Compound, Space group, Case, Theory, Result
Zn(N3)2, C2, interstitial H, "the study of a defect (r²SCAN, against HSE06's band edges)", defect formation energy at mid-gap under the most favorable growth conditions 1.62 eV
Ni1 Si64, R-3m, substitutional Rh impurity at the Si site (Rh_{Si}), "the study of a defect (r²SCAN, against HSE06's band edges)", defect formation energy at mid-gap under the most favorable growth conditions 1.62 eV
O3 Sr1, Aea2, substitutional K impurity at the Sr site (K_{Sr}), "the study of a defect (r²SCAN, against HSE06's band edges, with one trapped carrier's self-interaction removed)", defect formation energy at mid-gap under the most favorable growth conditions -0.51 eV
Cd2Sn2Sb3As, C2, interstitial Zn, "the study of a defect (r²SCAN+rVV10, against HSE06's band edges)", defect formation energy at mid-gap under the most favorable growth conditions 1.36 eV; energy to form the interstitial from its elemental reservoir at a mid-gap Fermi level 0.98 eV
Mo1 Se8 W3, P-6m2, substitutional As impurity at the Se site (As_{Se}), "the study of a defect (r²SCAN+rVV10, against HSE06's band edges)", defect formation energy at mid-gap under the most favorable growth conditions 0.24 eV
Lu2CdS4 thiospinel, -, missing S atom (v_{S}), "the study of a defect (r²SCAN+rVV10, against HSE06's band edges)", defect formation energy at mid-gap under the most favorable growth conditions 1.25 eV
Sr5Ga6O14, P21/c, Ge on Ga's site, "the study of a defect (r²SCAN, against HSE06's band edges, with one trapped carrier's self-interaction removed)", defect formation energy at mid-gap under the most favorable growth conditions -0.27 eV
tetragonal YOF, P4/nmm, Mg on Y's site, "the study of a defect (r²SCAN, against HSE06's band edges, with one trapped carrier's self-interaction removed)", defect formation energy at mid-gap under the most favorable growth conditions 0.26 eV
rutile SnO2, P42/mnm, interstitial Fe, "the study of a defect (r²SCAN, against HSE06's band edges)", defect formation energy at mid-gap under the most favorable growth conditions -0.30 eV; energy to form the interstitial from its elemental reservoir at a mid-gap Fermi level -0.38 eV
InSiTe3, P-31m, interstitial P, "the study of a defect (r²SCAN+rVV10, against HSE06's band edges)", defect formation energy at mid-gap under the most favorable growth conditions 1.49 eV; energy to form the interstitial from its elemental reservoir at a mid-gap Fermi level 1.44 eV
Al2 Ge1 Mg1 N4, I-42m, K in an interstitial position (K_{i}), "the study of a defect (r²SCAN, against HSE06's band edges, with one trapped carrier's self-interaction removed)", defect formation energy at mid-gap under the most favorable growth conditions 8.22 eV
Cd5 O1 S4, I-4m2, substitutional Li impurity at the Cd site (Li_{Cd}), "the study of a defect (r²SCAN, against HSE06's band edges, with one trapped carrier's self-interaction removed)", "defect formation energy at mid-gap under the most favorable growth conditions 1.50 eV; E_form (lowest-energy defect site, midgap E_F, growth conditions favouring the defect) 1.50 eV"
Ge1 O5 Sn3, P21, Mg in an interstitial position (Mg_{i}), "the study of a defect (r²SCAN, against HSE06's band edges)", defect formation energy at mid-gap under the most favorable growth conditions 2.90 eV; energy to form the interstitial from its elemental reservoir at a mid-gap Fermi level -0.48 eV
Cu2HgSiTeS3, Cm, interstitial Cd, "the study of a defect (r²SCAN, against HSE06's band edges)", defect formation energy at mid-gap under the most favorable growth conditions 1.84 eV; energy to form the interstitial from its elemental reservoir at a mid-gap Fermi level 1.04 eV
Be4 Se1 Te3, P-4m2, substitutional As impurity at the Se site (As_{Se}), "the study of a defect (r²SCAN, against HSE06's band edges)", defect formation energy at mid-gap under the most favorable growth conditions -0.10 eV
CsK2Au3Sb2, R-3m, interstitial H, "the study of a defect (r²SCAN+rVV10, against HSE06's band edges)", defect formation energy at mid-gap under the most favorable growth conditions 1.51 eV